Simulation summary

crystal & symmetry & functional & speed of sound (shear waves, polycrystal) [km s⁻¹] & Debye characteristic temperature from elastic data [K] \\
\hline
monoclinic VNi & P2_1/m & DFT-HSE06 & 3.414 & 504.0 \\
tetragonal Mg2BC2 & I4/mmm & DFT-PBEsol & 4.356 & 644.1 \\
orthorhombic GaAl5P6 & C222 & DFT-r2SCAN & 4.481 & 541.9 \\
monoclinic Ba2SiGeO6 & P2_1 & rigid-ion Morse (force field) & 2.025 & 260.9 \\
Cu2GaAlSe2S2 & P1 & PET-OMat-S (machine-learned potential) & 2.642 & 320.9 \\
Li2InGaSe2Te2 & C2 & DFT-PBEsol & 1.712 & 189.1 \\
B19 NbPt & - & DFT-r2SCAN & 2.725 & 358.3 \\
monoclinic MgPb4Te2S2Se & C2/m & DFT-PBEsol & 1.786 & 196.4 \\